[rMS-RPBEl] GeSi₃C₃Sn (#1), arsenic-for-carbon substitution (site 6 of 6), 1 out of 12 (remark: doubtful: it includes the strain energy of another functional's geometry): energy of substitution = 0.6 eV
[HSEsol] GaAl₃BAs₅ (#44), (1 0 0) face, film 7.7 angstroms in thickness (remark: doubtful: it includes the strain energy of another functional's geometry): surface energy = 0.8 J/m^2
[DFT-HSE06] Ni₂AuIn₂ (#156), cadmium-for-gold substitution (6-fold site), 1 out of 6 (remark: doubtful: it includes the strain energy of another functional's geometry): energy of substitution = -0.3 eV
[r2SCAN+D3(BJ)] Cu₂SnCl₆ (#146), atomically thin sheet, 4-layer slab: cleavage energy = 0.3 J/m^2
[DFT-PBEsol] Ba₈Te₂SeSI₄ (#71): electronic density of states near the Fermi level (within about 0.4 eV) = 0.380 states/eV per atom, energy relative to the composition-weighted average of Ba₄TeSI₂ and Ba₄TeSeI₂ in their Cmmm forms = 0.470 meV per atom
[DFT-HSE06] TiHf₂NbC₄ (#10), neutral hafnium-on-niobium antisite, 32 atoms/cell: electronic density of states near the Fermi level (within about 0.4 eV) = 0.148 states/eV per atom
[DFT-r2SCAN] Nb₃B₄ (#12), silver-for-niobium substitution (12-fold site), 1 out of 15: electronic density of states near the Fermi level (within about 0.4 eV) = 0.232 states/eV per atom
[DFT-HSE06] Nb6Mo6Pb2SiGe (R3): theoretical electronic band gap = 0.0 eV
[DFT-r2SCAN] Sr₂Sc₂Bi₂S (#139), (1 0 0) face, film 9.7 angstroms in thickness: work function = 2.8 eV
[DFT (LDA)] trirutile NiTa₂O₆, tin-for-tantalum substitution, 1 out of 8 (remark: doubtful: it includes the strain energy of another functional's geometry): energy of substitution = 5.9 eV
[DFT (LDA)] CaNi₃Al₂ (#191): electronic density of states near the Fermi level (within about 0.4 eV) = 0.449 states/eV per atom
[r2SCAN+D3(BJ)] Zr₂TaSe₆ (#12), atomically thin sheet, 1 ML: electronic density of states near the Fermi level (within about 0.2 eV) = 0.335 states/eV per atom
[HISS] Ti₈Al₃ (#12), zinc-for-aluminum substitution (next to 12 Ti), 1 out of 9: electronic density of states near the Fermi level (within about 0.4 eV) = 0.576 states/eV per atom
[SOGGA] PtCu₂Al (#216), (1 1 0) face, film 8.4 angstroms in thickness: work function = 4.9 eV
[HSE03] Ca₂Pt₃PdGe₄ (#115), neutral palladium-on-platinum antisite (4-fold site), 30 atoms/cell: electronic density of states near the Fermi level (within about 0.4 eV) = 0.383 states/eV per atom
[DFT-PBEsol] Zr₁₀NiSnSb₄ (#5), neutral tin-on-zirconium antisite (6-fold site), 32 atoms/cell: electronic density of states near the Fermi level (within about 0.4 eV) = 0.852 states/eV per atom